DFT results

According to r2SCAN, Ti4RhPt3 (Pm) has a L* (CIELAB colour) of 77, a color coordinate a* of 2, a CIE 1976 b* coordinate of -2 and a C* of 3.
According to r2SCAN, HfZrCu2Ga2 (P-6m2) has a L* (CIELAB colour) of 75, a color coordinate a* of 2, a CIE 1976 b* coordinate of 5 and a C* of 6.
According to r²SCAN+rVV10, Sn6As2Se3S (C2/m) has a L* (CIELAB colour) of 86, a color coordinate a* of -3, a CIE 1976 b* coordinate of 0.00 and a C* of 3.
At the r2SCAN level, Ca2MgZn (P4/mmm) shows a L* (CIELAB colour) of 80, a color coordinate a* of -5, a CIE 1976 b* coordinate of -5 and a C* of 7.
According to r²SCAN+rVV10, sulphotsumoite (Bi3Te2S) has a L* (CIELAB colour) of 81, a color coordinate a* of -2, a CIE 1976 b* coordinate of -6 and a C* of 6.
According to r2SCAN, ScNi2In (Pmma) has a L* (CIELAB colour) of 80, a color coordinate a* of 0.00, a CIE 1976 b* coordinate of 3 and a C* of 3.
According to r2SCAN, FePt4CuGa2 (P4/mmm) has a L* (CIELAB colour) of 78, a color coordinate a* of -2, a CIE 1976 b* coordinate of 7 and a C* of 8.
At the r2SCAN level, La8RhGa2 (C2/m) shows a L* (CIELAB colour) of 83, a color coordinate a* of 0.00, a CIE 1976 b* coordinate of 2 and a C* of 2.
According to r2SCAN, Sr2Au4In2Ga (I4/mmm) has a L* (CIELAB colour) of 83, a color coordinate a* of 5, a CIE 1976 b* coordinate of 5 and a C* of 7.
At the r2SCAN level, Sr3Ni3Cu (Cmcm) shows a L* (CIELAB colour) of 76, a color coordinate a* of 2, a CIE 1976 b* coordinate of 2 and a C* of 2.
According to r2SCAN, NbRh5Ga4 (P4/mmm) has a L* (CIELAB colour) of 76, a color coordinate a* of 0.00, a CIE 1976 b* coordinate of 2 and a C* of 2.
According to r²SCAN+rVV10, Sr2RhGa (R3m) has a L* (CIELAB colour) of 77, a color coordinate a* of -1, a CIE 1976 b* coordinate of 1 and a C* of 2.